Simulation summary

When the etch step (*O)3SiF + HF(g) + HF(g) → (*O)2SiF2 + *OH + HF(g) (HF breaking the Si-O back bond, with a second HF as the proton's relay) on (101) surface of α-cristobalite SiO$_2$ with 4.9 fluorine atoms per square nanometer (lateral cell size: 1.63 nm²) is calculated with r²SCAN+rVV10, the zero-point correction to the activation barrier (from the adsorbed state) is -0.07 eV, the zero-point correction to the transition-state energy (relative to the separated reactants) is 0.07 eV, the zero-point correction to the co-adsorption energy of both molecules before reaction is 0.15 eV and the zero-point correction to the reaction energy (from the separated reactants to the separated products) is 0.10 eV.

When the etch step (*Si)GeCl3 + Cl(g) → *Si• + GeCl4(g) (Cl• breaking the last Ge-Si back bond, from the Ge side) on Si(111) with one H on each top Si atom (in-plane supercell area: 1.15 nm2) is calculated with r²SCAN+rVV10 (remark: its electronic state is in doubt; the saddle covers only a later part of the step), the zero-point correction to the activation barrier (from the start of the path) is -0.01 eV.